First-principles data

Within transition-state theory with Eckart tunneling on PW6B95-D3(BJ)//ωB97X-D3(BJ), Ir(acac)(CO)2 + CH4 → IrH(acac)(CH3)(CO)2 (gas-phase oxidative addition) (acac: acetylacetonate) (remark: the same calculation in ωB97M-V missed its lab check on rates; may be far slower at low pressure) is found to have a log10 of the rate constant in cm³ molecule⁻¹ s⁻¹ (100 °C, high-pressure limit) of -37.3, a log10 of the rate constant in cm³ molecule⁻¹ s⁻¹ (200 °C, high-pressure limit) of -32.0, a log10 of the rate constant in cm³ molecule⁻¹ s⁻¹ (300 °C, high-pressure limit) of -28.5 and a log10 of the rate constant in cm³ molecule⁻¹ s⁻¹ (400 °C, high-pressure limit) of -26.0.

the abstraction AlF3(g) + SiCl3(g) → AlF2(g) + SiCl3F(g) was studied in transition-state theory with Eckart tunneling on ωB97M-V//ωB97X-D3(BJ) (remark: a lower saddle may exist), where its log10 of the rate constant in cm³ molecule⁻¹ s⁻¹ (100 °C, high-pressure limit) equals -17.9, its log10 of the rate constant in cm³ molecule⁻¹ s⁻¹ (200 °C, high-pressure limit) equals -17.2, its log10 of the rate constant in cm³ molecule⁻¹ s⁻¹ (300 °C, high-pressure limit) equals -16.7 and its log10 of the rate constant in cm³ molecule⁻¹ s⁻¹ (400 °C, high-pressure limit) equals -16.3.

Within transition-state theory with Eckart tunneling on ωB97M-V//ωB97X-D3(BJ), gas-phase ligand exchange between GeH4 and Al(CH3)3 to form GeH3CH3 and AlH(CH3)2 (remark: not checked against measurements) is found to have a log10 of the rate constant in cm³ molecule⁻¹ s⁻¹ (100 °C, high-pressure limit) of -30.3, a log10 of the rate constant in cm³ molecule⁻¹ s⁻¹ (200 °C, high-pressure limit) of -26.7, a log10 of the rate constant in cm³ molecule⁻¹ s⁻¹ (300 °C, high-pressure limit) of -24.3 and a log10 of the rate constant in cm³ molecule⁻¹ s⁻¹ (400 °C, high-pressure limit) of -22.6.

Within transition-state theory with Eckart tunneling on PW6B95-D3(BJ)//ωB97X-D3(BJ), the oxidative addition Co(CH2CHCH2)(CO)2(g) + H2(g) → CoH2(CH2CHCH2)(CO)2(g) (remark: the same calculation in ωB97M-V missed its lab check on rates; may be far slower at low pressure) is found to have a log10 of the rate constant in cm³ molecule⁻¹ s⁻¹ (100 °C, high-pressure limit) of -19.0, a log10 of the rate constant in cm³ molecule⁻¹ s⁻¹ (200 °C, high-pressure limit) of -17.6, a log10 of the rate constant in cm³ molecule⁻¹ s⁻¹ (300 °C, high-pressure limit) of -16.6 and a log10 of the rate constant in cm³ molecule⁻¹ s⁻¹ (400 °C, high-pressure limit) of -15.9.

Within transition-state theory with Eckart tunneling on ωB97M-V//ωB97X-D3(BJ), the abstraction HfI4(g) + CH3(g) → HfI3(g) + CH3I(g) (remark: not checked against measurements; in ωB97M-V at 300 °C it's limited by the products' separation, so only an upper bound; part of the path wasn't followed, so the barrier may be higher; strong spin-orbit coupling is left out) is found to have a log10 of the rate constant in cm³ molecule⁻¹ s⁻¹ (100 °C, high-pressure limit) of -22.9, a log10 of the rate constant in cm³ molecule⁻¹ s⁻¹ (200 °C, high-pressure limit) of -19.7, a log10 of the rate constant in cm³ molecule⁻¹ s⁻¹ (300 °C, high-pressure limit) of -17.9 and a log10 of the rate constant in cm³ molecule⁻¹ s⁻¹ (400 °C, high-pressure limit) of -16.8.

the gas-phase oxidative addition Ru(CH2CHCHCH2)(CO)2 + HCl → RuH(CH2CHCHCH2)Cl(CO)2 was studied in transition-state theory with Eckart tunneling on PBE0-D3(BJ)//ωB97X-D3(BJ) (remark: the same calculation in ωB97M-V missed its lab check on rates; part of the path wasn't followed, so the barrier may be higher; overstated, as the saddle lies below the reactants; may be far slower at low pressure), where its log10 of the rate constant in cm³ molecule⁻¹ s⁻¹ (100 °C, high-pressure limit) equals -10.8, its log10 of the rate constant in cm³ molecule⁻¹ s⁻¹ (200 °C, high-pressure limit) equals -11.4, its log10 of the rate constant in cm³ molecule⁻¹ s⁻¹ (300 °C, high-pressure limit) equals -11.7 and its log10 of the rate constant in cm³ molecule⁻¹ s⁻¹ (400 °C, high-pressure limit) equals -11.9.

the gas-phase reaction Ru(chd)(CO)2 + SiH3NHSiH3 → RuH(N(SiH3)2)(chd)(CO)2 (second reactant: a molecular model of an imide bridge; surface modeled: silicon nitride; chd: 1,3-cyclohexadiene) was studied in transition-state theory with Eckart tunneling on r²SCAN-D4//ωB97X-D3(BJ) (remark: not checked against measurements; part of the path wasn't followed, so the barrier may be higher), where its log10 of the rate constant in cm³ molecule⁻¹ s⁻¹ (100 °C, high-pressure limit) equals -24.4, its log10 of the rate constant in cm³ molecule⁻¹ s⁻¹ (200 °C, high-pressure limit) equals -22.7, its log10 of the rate constant in cm³ molecule⁻¹ s⁻¹ (300 °C, high-pressure limit) equals -21.6 and its log10 of the rate constant in cm³ molecule⁻¹ s⁻¹ (400 °C, high-pressure limit) equals -20.7.

Within transition-state theory with Eckart tunneling on PBE0-D3(BJ)//ωB97X-D3(BJ), the gas-phase ligand exchange Pt(MeCp)(CH3)3 + SiH2I2 → Pt(MeCp)(CH3)2I + SiH2ICH3 (remark: not checked against measurements; part of the path wasn't followed, so the barrier may be higher) is found to have a log10 of the rate constant in cm³ molecule⁻¹ s⁻¹ (100 °C, high-pressure limit) of -34.2, a log10 of the rate constant in cm³ molecule⁻¹ s⁻¹ (200 °C, high-pressure limit) of -30.5, a log10 of the rate constant in cm³ molecule⁻¹ s⁻¹ (300 °C, high-pressure limit) of -28.1 and a log10 of the rate constant in cm³ molecule⁻¹ s⁻¹ (400 °C, high-pressure limit) of -26.4.

the gas-phase abstraction SnCl4 + SiH3 → SnCl3 + SiH3Cl was studied in transition-state theory with Eckart tunneling on PBE0-D3(BJ)//ωB97X-D3(BJ) (remark: overstated, as the saddle lies below the reactants), where its log10 of the rate constant in cm³ molecule⁻¹ s⁻¹ (100 °C, high-pressure limit) equals -12.6, its log10 of the rate constant in cm³ molecule⁻¹ s⁻¹ (200 °C, high-pressure limit) equals -12.7, its log10 of the rate constant in cm³ molecule⁻¹ s⁻¹ (300 °C, high-pressure limit) equals -12.7 and its log10 of the rate constant in cm³ molecule⁻¹ s⁻¹ (400 °C, high-pressure limit) equals -12.7.

the gas-phase silylation SiCl(CH3)3 + Si2H6 → CH3SiCl(CH3)SiH3 + SiH3CH3 was studied in transition-state theory with Eckart tunneling on ωB97M-V//ωB97X-D3(BJ) (remark: not checked against measurements), where its log10 of the rate constant in cm³ molecule⁻¹ s⁻¹ (100 °C, high-pressure limit) equals -62.8, its log10 of the rate constant in cm³ molecule⁻¹ s⁻¹ (200 °C, high-pressure limit) equals -52.8, its log10 of the rate constant in cm³ molecule⁻¹ s⁻¹ (300 °C, high-pressure limit) equals -46.3 and its log10 of the rate constant in cm³ molecule⁻¹ s⁻¹ (400 °C, high-pressure limit) equals -41.6.

Within transition-state theory with Eckart tunneling on r²SCAN-D4//ωB97X-D3(BJ), the gas-phase reaction TiI4 + N2H4 → Ti(NH2NH)I3 + HI (remark: the same calculation in ωB97M-V missed its lab check on rates; overstated, as the saddle lies below the reactants) is found to have a log10 of the rate constant in cm³ molecule⁻¹ s⁻¹ (100 °C, high-pressure limit) of -10.6, a log10 of the rate constant in cm³ molecule⁻¹ s⁻¹ (200 °C, high-pressure limit) of -11.4, a log10 of the rate constant in cm³ molecule⁻¹ s⁻¹ (300 °C, high-pressure limit) of -11.9 and a log10 of the rate constant in cm³ molecule⁻¹ s⁻¹ (400 °C, high-pressure limit) of -12.2.

the gas-phase abstraction Ru(C2H5)Cp(CO)2 + NH2 → Ru(C2H4)Cp(CO)2 + NH3 was studied in transition-state theory with Eckart tunneling on PW6B95-D3(BJ)//ωB97X-D3(BJ) (remark: not checked against measurements), where its log10 of the rate constant in cm³ molecule⁻¹ s⁻¹ (100 °C, high-pressure limit) equals -14.8, its log10 of the rate constant in cm³ molecule⁻¹ s⁻¹ (200 °C, high-pressure limit) equals -14.6, its log10 of the rate constant in cm³ molecule⁻¹ s⁻¹ (300 °C, high-pressure limit) equals -14.4 and its log10 of the rate constant in cm³ molecule⁻¹ s⁻¹ (400 °C, high-pressure limit) equals -14.2.

Within transition-state theory with Eckart tunneling on ωB97M-V//ωB97X-D3(BJ), the gas-phase reaction HN(CH3)2 + Si(OH)(OSiH3)3 → H2O + Si(OSiH3)3(N(CH3)2) (second reactant: a molecular model of a lone silanol; surface modeled: silica) (remark: not checked against measurements) is found to have a log10 of the rate constant in cm³ molecule⁻¹ s⁻¹ (100 °C, high-pressure limit) of -30.4, a log10 of the rate constant in cm³ molecule⁻¹ s⁻¹ (200 °C, high-pressure limit) of -27.6, a log10 of the rate constant in cm³ molecule⁻¹ s⁻¹ (300 °C, high-pressure limit) of -25.7 and a log10 of the rate constant in cm³ molecule⁻¹ s⁻¹ (400 °C, high-pressure limit) of -24.3.

Within transition-state theory with Eckart tunneling on PBE0-D3(BJ)//ωB97X-D3(BJ), the gas-phase reaction MoCl5 + Si(OH)(OSiH3)3 → Mo(OSi(OSiH3)3)Cl4 + HCl (second reactant: a molecular model of a lone silanol; surface modeled: silica) (remark: not checked against measurements) is found to have a log10 of the rate constant in cm³ molecule⁻¹ s⁻¹ (100 °C, high-pressure limit) of -16.6, a log10 of the rate constant in cm³ molecule⁻¹ s⁻¹ (200 °C, high-pressure limit) of -16.7, a log10 of the rate constant in cm³ molecule⁻¹ s⁻¹ (300 °C, high-pressure limit) of -16.7 and a log10 of the rate constant in cm³ molecule⁻¹ s⁻¹ (400 °C, high-pressure limit) of -16.7.

Within transition-state theory with Eckart tunneling on ωB97M-V//ωB97X-D3(BJ), the gas-phase reaction SiH3N(CH3)2 + HCl → SiH3Cl + HN(CH3)2 (remark: this method missed its lab check on rates; overstated, as the saddle lies below the reactants) is found to have a log10 of the rate constant in cm³ molecule⁻¹ s⁻¹ (100 °C, high-pressure limit) of -11.3, a log10 of the rate constant in cm³ molecule⁻¹ s⁻¹ (200 °C, high-pressure limit) of -11.8, a log10 of the rate constant in cm³ molecule⁻¹ s⁻¹ (300 °C, high-pressure limit) of -12.2 and a log10 of the rate constant in cm³ molecule⁻¹ s⁻¹ (400 °C, high-pressure limit) of -12.4.

Within transition-state theory with Eckart tunneling on PW6B95-D3(BJ)//ωB97X-D3(BJ), the gas-phase reaction SiCl(CH3)3 + HI → SiI(CH3)3 + HCl (remark: the same calculation in ωB97M-V missed its lab check on rates) is found to have a log10 of the rate constant in cm³ molecule⁻¹ s⁻¹ (100 °C, high-pressure limit) of -34.1, a log10 of the rate constant in cm³ molecule⁻¹ s⁻¹ (200 °C, high-pressure limit) of -29.6, a log10 of the rate constant in cm³ molecule⁻¹ s⁻¹ (300 °C, high-pressure limit) of -26.7 and a log10 of the rate constant in cm³ molecule⁻¹ s⁻¹ (400 °C, high-pressure limit) of -24.6.

the gas-phase reaction WCl5 + N2H4 → W(NH2NH)Cl4 + HCl was studied in transition-state theory with Eckart tunneling on PBE0-D3(BJ)//ωB97X-D3(BJ) (remark: the same calculation in ωB97M-V missed its lab check on rates; a lower saddle may exist; a far lower saddle may exist; overstated, as the saddle lies below the reactants; strong spin-orbit coupling is left out), where its log10 of the rate constant in cm³ molecule⁻¹ s⁻¹ (100 °C, high-pressure limit) equals -10.4, its log10 of the rate constant in cm³ molecule⁻¹ s⁻¹ (200 °C, high-pressure limit) equals -11.4, its log10 of the rate constant in cm³ molecule⁻¹ s⁻¹ (300 °C, high-pressure limit) equals -12.1 and its log10 of the rate constant in cm³ molecule⁻¹ s⁻¹ (400 °C, high-pressure limit) equals -12.5.

the gas-phase reaction Mo(MeCp)(CO)2(NO) + Si(OH)4 → Mo(OSi(OH)3)(CO)2(NO) + MeCpH (second reactant: a molecular model of a silanol, in a model with no Si-H; surface modeled: silica; MeCpH: 1-methylcyclopentadiene) was studied in transition-state theory with Eckart tunneling on PW6B95-D3(BJ)//ωB97X-D3(BJ) (remark: not checked against measurements; another of the model's groups binds in the highest saddle, which may lie too low; part of the path wasn't followed, so the barrier may be higher), where its log10 of the rate constant in cm³ molecule⁻¹ s⁻¹ (100 °C, high-pressure limit) equals -32.1, its log10 of the rate constant in cm³ molecule⁻¹ s⁻¹ (200 °C, high-pressure limit) equals -28.8, its log10 of the rate constant in cm³ molecule⁻¹ s⁻¹ (300 °C, high-pressure limit) equals -26.6 and its log10 of the rate constant in cm³ molecule⁻¹ s⁻¹ (400 °C, high-pressure limit) equals -25.0.

the gas-phase reaction HfCpCl3 + Si(OH)(NH2)3 → Hf(OSi(NH2)3)Cl3 + CpH (second reactant: a molecular model of a silanol on nitride; surface modeled: silicon nitride) was studied in transition-state theory with Eckart tunneling on r²SCAN-D4//ωB97X-D3(BJ) (remark: not checked against measurements; another of the model's groups binds in the highest saddle, which may lie too low), where its log10 of the rate constant in cm³ molecule⁻¹ s⁻¹ (100 °C, high-pressure limit) equals -17.9, its log10 of the rate constant in cm³ molecule⁻¹ s⁻¹ (200 °C, high-pressure limit) equals -17.8, its log10 of the rate constant in cm³ molecule⁻¹ s⁻¹ (300 °C, high-pressure limit) equals -17.7 and its log10 of the rate constant in cm³ molecule⁻¹ s⁻¹ (400 °C, high-pressure limit) equals -17.6.

the gas-phase reaction SiBr4 + CH3OH → SiBr3OCH3 + HBr was studied in transition-state theory with Eckart tunneling on CCSD(T)//ωB97X-D3(BJ) (remark: the same calculation in ωB97M-V missed its lab check on rates; its basis overbinds saddles with such heavy atoms, so the barrier is probably too low), where its log10 of the rate constant in cm³ molecule⁻¹ s⁻¹ (100 °C, high-pressure limit) equals -23.2, its log10 of the rate constant in cm³ molecule⁻¹ s⁻¹ (200 °C, high-pressure limit) equals -21.2, its log10 of the rate constant in cm³ molecule⁻¹ s⁻¹ (300 °C, high-pressure limit) equals -20.0 and its log10 of the rate constant in cm³ molecule⁻¹ s⁻¹ (400 °C, high-pressure limit) equals -19.0.

Within transition-state theory with Eckart tunneling on ωB97M-V//ωB97X-D3(BJ), the gas-phase abstraction SiHCl3 + NH2 → SiCl3 + NH3 is found to have a log10 of the rate constant in cm³ molecule⁻¹ s⁻¹ (100 °C, high-pressure limit) of -14.7, a log10 of the rate constant in cm³ molecule⁻¹ s⁻¹ (200 °C, high-pressure limit) of -14.3, a log10 of the rate constant in cm³ molecule⁻¹ s⁻¹ (300 °C, high-pressure limit) of -13.9 and a log10 of the rate constant in cm³ molecule⁻¹ s⁻¹ (400 °C, high-pressure limit) of -13.7.

Within transition-state theory with Eckart tunneling on PBE0-D3(BJ)//ωB97X-D3(BJ), the oxidative addition CuI(g) + NH3(g) → CuH(NH2)I(g) (remark: the same calculation in ωB97M-V missed its lab check on rates; needs a change of spin, so may be far slower; may be far slower at low pressure; the pair may be trapped as a complex; a path in another spin may be far faster) is found to have a log10 of the rate constant in cm³ molecule⁻¹ s⁻¹ (100 °C, triplet path, high-pressure limit) of -46.9, a log10 of the rate constant in cm³ molecule⁻¹ s⁻¹ (200 °C, triplet path, high-pressure limit) of -39.6, a log10 of the rate constant in cm³ molecule⁻¹ s⁻¹ (300 °C, triplet path, high-pressure limit) of -34.7 and a log10 of the rate constant in cm³ molecule⁻¹ s⁻¹ (400 °C, triplet path, high-pressure limit) of -31.2.

the gas-phase abstraction Al(CH3CH(CH3)O)(CH3)2 + CH3 → Al(CH3CH(CH3)O)(CH2)(CH3) + CH4 was studied in transition-state theory with Eckart tunneling on ωB97M-V//ωB97X-D3(BJ), where its log10 of the rate constant in cm³ molecule⁻¹ s⁻¹ (100 °C, high-pressure limit) equals -19.7, its log10 of the rate constant in cm³ molecule⁻¹ s⁻¹ (200 °C, high-pressure limit) equals -18.6, its log10 of the rate constant in cm³ molecule⁻¹ s⁻¹ (300 °C, high-pressure limit) equals -17.8 and its log10 of the rate constant in cm³ molecule⁻¹ s⁻¹ (400 °C, high-pressure limit) equals -17.1.

Within transition-state theory with Eckart tunneling on CCSD(T)//ωB97X-D3(BJ), the ScCl2 + HCl abstraction channel of the gas-phase H + ScCl3 reaction (remark: not checked against measurements; in ωB97M-V at 300 °C it's limited by the products' separation, so only an upper bound; overstated, as the saddle lies below the reactants; its basis overbinds saddles with such heavy atoms, so the barrier is probably too low) is found to have a log10 of the rate constant in cm³ molecule⁻¹ s⁻¹ (100 °C, high-pressure limit) of -19.8, a log10 of the rate constant in cm³ molecule⁻¹ s⁻¹ (200 °C, high-pressure limit) of -17.2, a log10 of the rate constant in cm³ molecule⁻¹ s⁻¹ (300 °C, high-pressure limit) of -15.6 and a log10 of the rate constant in cm³ molecule⁻¹ s⁻¹ (400 °C, high-pressure limit) of -14.4.

gas-phase ligand exchange between AlCl3 and SiH(CH3)3 to form AlHCl2 and SiCl(CH3)3 was studied in transition-state theory with Eckart tunneling on PW6B95-D3(BJ)//ωB97X-D3(BJ) (remark: not checked against measurements), where its log10 of the rate constant in cm³ molecule⁻¹ s⁻¹ (100 °C, high-pressure limit) equals -19.4, its log10 of the rate constant in cm³ molecule⁻¹ s⁻¹ (200 °C, high-pressure limit) equals -18.4, its log10 of the rate constant in cm³ molecule⁻¹ s⁻¹ (300 °C, high-pressure limit) equals -17.7 and its log10 of the rate constant in cm³ molecule⁻¹ s⁻¹ (400 °C, high-pressure limit) equals -17.1.

gas-phase ligand exchange between SiH3N(CH3)2 and BCl3 to form SiH2ClN(CH3)2 and BHCl2 was studied in transition-state theory with Eckart tunneling on ωB97M-V//ωB97X-D3(BJ) (remark: not checked against measurements), where its log10 of the rate constant in cm³ molecule⁻¹ s⁻¹ (100 °C, high-pressure limit) equals -21.3, its log10 of the rate constant in cm³ molecule⁻¹ s⁻¹ (200 °C, high-pressure limit) equals -20.1, its log10 of the rate constant in cm³ molecule⁻¹ s⁻¹ (300 °C, high-pressure limit) equals -19.2 and its log10 of the rate constant in cm³ molecule⁻¹ s⁻¹ (400 °C, high-pressure limit) equals -18.6.

Within transition-state theory with Eckart tunneling on r²SCAN-D4//ωB97X-D3(BJ), the homogeneous gas-phase silylation step SiF4 + SiH4 → SiH3SiF3 + HF (remark: not checked against measurements) is found to have a log10 of the rate constant in cm³ molecule⁻¹ s⁻¹ (100 °C, high-pressure limit) of -49.9, a log10 of the rate constant in cm³ molecule⁻¹ s⁻¹ (200 °C, high-pressure limit) of -42.0, a log10 of the rate constant in cm³ molecule⁻¹ s⁻¹ (300 °C, high-pressure limit) of -36.7 and a log10 of the rate constant in cm³ molecule⁻¹ s⁻¹ (400 °C, high-pressure limit) of -33.0.

the gas-phase reaction HfCpCl3 + cyclo[NHSiH2NHSiH2] → Hf(NHSiH2NHSiH2Cl)CpCl2 (second reactant: a molecular model of a silazane ring of two Si; surface modeled: silicon nitride) was studied in transition-state theory with Eckart tunneling on PBE0-D3(BJ)//ωB97X-D3(BJ) (remark: not checked against measurements; a structure keeps a stray imaginary mode; overstated, as the saddle lies below the reactants), where its log10 of the rate constant in cm³ molecule⁻¹ s⁻¹ (100 °C, high-pressure limit) equals -15.0, its log10 of the rate constant in cm³ molecule⁻¹ s⁻¹ (200 °C, high-pressure limit) equals -15.4, its log10 of the rate constant in cm³ molecule⁻¹ s⁻¹ (300 °C, high-pressure limit) equals -15.6 and its log10 of the rate constant in cm³ molecule⁻¹ s⁻¹ (400 °C, high-pressure limit) equals -15.7.

Within transition-state theory with Eckart tunneling on PBE0-D3(BJ)//ωB97X-D3(BJ), the gas-phase silylation Nb(N(CH3)2)5 + SiH4 → Nb(N(CH3)2)4(SiH3) + HN(CH3)2 (remark: not checked against measurements) is found to have a log10 of the rate constant in cm³ molecule⁻¹ s⁻¹ (100 °C, high-pressure limit) of -28.9, a log10 of the rate constant in cm³ molecule⁻¹ s⁻¹ (200 °C, high-pressure limit) of -25.8, a log10 of the rate constant in cm³ molecule⁻¹ s⁻¹ (300 °C, high-pressure limit) of -23.6 and a log10 of the rate constant in cm³ molecule⁻¹ s⁻¹ (400 °C, high-pressure limit) of -22.1.

the gas-phase oxidative addition Rh(C2H4)2(acac) + HCl → RhH(C2H4)2(acac)Cl (acac: acetylacetonate) was studied in transition-state theory with Eckart tunneling on PW6B95-D3(BJ)//ωB97X-D3(BJ) (remark: the same calculation in ωB97M-V missed its lab check on rates; may be far slower at low pressure), where its log10 of the rate constant in cm³ molecule⁻¹ s⁻¹ (100 °C, high-pressure limit) equals -22.5, its log10 of the rate constant in cm³ molecule⁻¹ s⁻¹ (200 °C, high-pressure limit) equals -20.5, its log10 of the rate constant in cm³ molecule⁻¹ s⁻¹ (300 °C, high-pressure limit) equals -19.1 and its log10 of the rate constant in cm³ molecule⁻¹ s⁻¹ (400 °C, high-pressure limit) equals -18.2.

the gas-phase reaction HfCl4 + SiH3OSiOSiH3 → Hf(SiCl(OSiH3)2)Cl3 (second reactant: a molecular model of a twofold Si, which is a silylene; surface modeled: silica) was studied in transition-state theory with Eckart tunneling on PW6B95-D3(BJ)//ωB97X-D3(BJ) (remark: not checked against measurements; overstated, as the saddle lies below the reactants), where its log10 of the rate constant in cm³ molecule⁻¹ s⁻¹ (100 °C, high-pressure limit) equals -10.3, its log10 of the rate constant in cm³ molecule⁻¹ s⁻¹ (200 °C, high-pressure limit) equals -11.3, its log10 of the rate constant in cm³ molecule⁻¹ s⁻¹ (300 °C, high-pressure limit) equals -12.1 and its log10 of the rate constant in cm³ molecule⁻¹ s⁻¹ (400 °C, high-pressure limit) equals -12.6.

Within transition-state theory with Eckart tunneling on PBE0-D3(BJ)//ωB97X-D3(BJ), the gas-phase ligand exchange WH2Cp2 + Al(CH3)2Cl → WHCp2Cl + AlH(CH3)2 (remark: not checked against measurements) is found to have a log10 of the rate constant in cm³ molecule⁻¹ s⁻¹ (100 °C, high-pressure limit) of -29.7, a log10 of the rate constant in cm³ molecule⁻¹ s⁻¹ (200 °C, high-pressure limit) of -26.8, a log10 of the rate constant in cm³ molecule⁻¹ s⁻¹ (300 °C, high-pressure limit) of -24.8 and a log10 of the rate constant in cm³ molecule⁻¹ s⁻¹ (400 °C, high-pressure limit) of -23.4.